crystal & space group & functional & heat of formation [eV/atom] \\
\hline
Al₄IrNiSr₂ & Amm2 & r²SCAN & -0.58 \\